DFT results

We ran harmonic transition-state theory on r2SCAN+rVV10//rev-vdW-DF2 on the ligand-dissociation step Mo(cyclo[C(CHCH3)CHCHCHCH])* ⟶ Mo* + cyclo[C(CHCH3)CHCHCHCH]* at the Mo(110) surface (remark: the same calculation in rev-vdW-DF2 missed its lab check on barriers) and found that its log10 of the site-normalized backward rate constant in s⁻¹ at unit coverages, 300 °C is 10.7. When the splitting of adsorbed Ru(chd)(CO)3 into adsorbed Ru(CO)3 plus adsorbed chd on ruthenium (0001) (chd: 1,3-cyclohexadiene) is calculated with harmonic transition-state theory on r2SCAN+rVV10//rev-vdW-DF2 (remark: the same calculation in rev-vdW-DF2 missed its lab check on barriers; a ligand is bound by another atom than usual; only an estimate, as no saddle converged), the log10 of the site-normalized backward rate constant in s⁻¹ at unit coverages, 300 °C is -6.5.